Simulation summary

DFT-HSE06 run on Ge, point defect Pd_Ge finished: d_min(Pd–Ge), q = 0 = 2.37 Å, off-center displacement of Pd (charge state 0) = 0.23 Å, d_min(Pd–Ge), q = -1 = 2.37 Å, off-center displacement of Pd (charge state -1) = 0.13 Å, d_min(Pd–Ge), q = -2 = 2.35 Å, off-center displacement of Pd (charge state -2) = 0.02 Å